Simulation summary

Within r2SCANh, PbBi₃Ge₅O₁₈As in P1, triclinic is found to have a calculated energy band gap of 3.75 eV.

KBa7Fe4S16 in Pm was studied in r2SCAN+rVV10, where its formation enthalpy equals -1.52 eV atom⁻¹.

W₂KO₄F₅ in I4̄2m, tetragonal was studied in HSE06+D3, where its average volume per atom equals 15.2 Å³ per atom.

Ga2GeS2 in P-3m1 was studied in r2SCAN+D4, where its average volume per atom equals 21.9 Å³ per atom.

MnGa14SnAs16 in I-42m was studied in DFT-r2SCAN, where its formation enthalpy equals -0.41 eV atom⁻¹.

BiRh₂Mg in P4/nmm, tetragonal was studied in DFT-PBEsol, where its shear modulus μ equals 24 GPa and its modulus of elasticity equals 62 GPa.

Within DFT-r2SCAN, the InRbO₂ (101̄1) surface in R3̄m, rhombohedral is found to have a surface energy γ of 0.60 J/m^2.

BaHfP2 in I-42d was studied in DFT-r2SCAN, where its formation enthalpy equals -1.12 eV atom⁻¹.